Simulation summary

Task: estimate the r2SCAN shifted to the HSE06 gap with spin–orbit coupling result for Rb₅I₄Br (I4/mmm, #139).
Answer: static index of refraction (electronic only) 1.68, clamped-ion dielectric permittivity ε(∞) 2.82, index of refraction at 589 nm 1.71, static electronic birefringence 0.000, birefringence value (Δn) at λ = 589 nm 0.000 and Abbe no. 28

Q: What does r2SCAN shifted to the HSE06 gap give for HgZnGeS₄ (I4̄, #82)?
A: The static index of refraction (electronic only) is 2.49, the clamped-ion dielectric permittivity ε(∞) is 6.20, the index of refraction at 589 nm is 2.69, the static electronic birefringence is 0.005, the birefringence value (Δn) at λ = 589 nm is 0.032 and the absorption threshold for vertical transitions at α = 1 μm⁻¹ is 2.47 eV.

When AlF3 (R-3c) is measured, the refractive index is 1.385.
Q: What does r2SCAN shifted to the HSE06 gap give for AlF3 (Cmmm)?
A: The static index of refraction (electronic only) is 1.33, the clamped-ion dielectric permittivity ε(∞) is 1.76, the index of refraction at 589 nm is 1.33, the static electronic birefringence is 0.009, the birefringence value (Δn) at λ = 589 nm is 0.009 and the Abbe no. is 150.

Task: estimate the r2SCAN+rVV10 shifted to the HSE06 gap result for C₁₅H₉Br₃N₂O₂ (P1, #1).
Answer: static index of refraction (electronic only) 1.84, clamped-ion dielectric permittivity ε(∞) 3.38, index of refraction at 589 nm 1.90, static electronic birefringence 0.227, birefringence value (Δn) at λ = 589 nm 0.258 and Abbe no. 19

Q: What does r2SCAN shifted to the HSE06 gap give for Y₂Ga₃Al₃(BO₃)₈ (P1, #1)?
A: The static index of refraction (electronic only) is 1.74, the clamped-ion dielectric permittivity ε(∞) is 3.03, the index of refraction at 589 nm is 1.76, the static electronic birefringence is 0.074, the birefringence value (Δn) at λ = 589 nm is 0.076 and the Abbe no. is 73.

Task: estimate the r2SCAN+rVV10 shifted to the HSE06 gap result for C2H6N6O2 (Cc).
Answer: static index of refraction (electronic only) 1.78, clamped-ion dielectric permittivity ε(∞) 3.18, index of refraction at 589 nm 1.84, static electronic birefringence 0.493, birefringence value (Δn) at λ = 589 nm 0.569 and Abbe no. 17

Q: What does r2SCAN shifted to the HSE06 gap give for Ce2ThO6 (I4/mmm)?
A: The static index of refraction (electronic only) is 2.29, the clamped-ion dielectric permittivity ε(∞) is 5.26, the index of refraction at 589 nm is 2.41, the static electronic birefringence is 0.001, the birefringence value (Δn) at λ = 589 nm is 0.000 and the Abbe no. is 14.

Task: estimate the r2SCAN shifted to the HSE06 gap result for CuMgP4O12 (C2/c).
Answer: static index of refraction (electronic only) 1.58, clamped-ion dielectric permittivity ε(∞) 2.49, index of refraction at 589 nm 1.59, static electronic birefringence 0.028, birefringence value (Δn) at λ = 589 nm 0.030 and Abbe no. 70

Q: What does r2SCAN+U shifted to the HSE06 gap give for Mn₅Si₄O₁₄ (P1̄, #2)?
A: The static index of refraction (electronic only) is 1.78, the clamped-ion dielectric permittivity ε(∞) is 3.19, the index of refraction at 589 nm is 1.90, the static electronic birefringence is 0.153, the birefringence value (Δn) at λ = 589 nm is 0.271 and the absorption threshold for vertical transitions at α = 1 μm⁻¹ is 2.25 eV.

Q: What does r2SCAN+rVV10 shifted to the HSE06 gap give for LiSrScBr6 (P-31c)?
A: The static index of refraction (electronic only) is 1.85, the clamped-ion dielectric permittivity ε(∞) is 3.43, the index of refraction at 589 nm is 1.90, the static electronic birefringence is 0.004, the birefringence value (Δn) at λ = 589 nm is 0.003 and the Abbe no. is 25.

Task: estimate the r2SCAN+U+rVV10 shifted to the HSE06 gap result for Rb₂TlCrBr₆ (P2₁/c, #14).
Answer: static index of refraction (electronic only) 2.01, clamped-ion dielectric permittivity ε(∞) 4.03, index of refraction at 589 nm 2.21, static electronic birefringence 0.036, birefringence value (Δn) at λ = 589 nm 0.070 and absorption threshold for vertical transitions at α = 1 μm⁻¹ 2.59 eV

Task: estimate the r2SCAN shifted to the HSE06 gap result for MgSe₂O₇ (P1̄, #2).
Answer: static index of refraction (electronic only) 1.66, clamped-ion dielectric permittivity ε(∞) 2.74, index of refraction at 589 nm 1.68, static electronic birefringence 0.020, birefringence value (Δn) at λ = 589 nm 0.018 and Abbe no. 46